Calculated properties

formula  case  theory  remark  activation energy Ea with respect to the adsorbed reactant state [eV]  barrier height relative to the separated reactants [eV]  Ea,rev (from adsorbed products) [eV]
α-cristobalite SiO2(101) with 4.9 single silanols per nm²  etch step (*O)3SiF + HF(g) + H2O(g) → (*O)2SiF2 + *OH + H2O(g) (HF breaking the Si-O back bond, with H2O as the proton's relay; biaxially strained by -4%), 1.50 nm² cell  HSE06-D3(BJ)//r²SCAN+rVV10 with a CCSD(T) cluster correction  r2SCAN+rVV10 missed its lab check on barriers  1.58  0.48  0.49